DFT results

Task: estimate the r2SCAN+rVV10 result for Al₃GaInAs₅ (P1, no. 1).
Answer: volumetric mass density 4.50 g/cm3, decomposition energy (negative if stable) 5 meV atom⁻¹ and E_coh 3.74 eV per atom